| compound | system | theory | remark | mean bulk-based ionization potential (IP) of the top and bottom surfaces [eV] |
|---|---|---|---|---|
| free-standing HfO₂ slab (parent phase: non-polar orthorhombic Pbcn, orientation: (010), cation layers: 6) | indices based on a 4.9 × 5.7 × 5.2 Å unit cell, bare surfaces | one-shot HSE06 on r2SCAN+rVV10 orbitals and geometries | this method missed its lab check; the k-mesh can miss a band edge | 8.58 |
| free-standing (100) slab of polar orthorhombic (Pca21) ZrO₂ with 6 cation layers | polar axis: c, surface substitution: one O by 2 F, substitutions per face: 2, cell area: 26 Å² | one-shot HSE06 on r2SCAN+rVV10 orbitals and geometries | this method missed its lab check; the k-mesh can miss a band edge | 10.12 |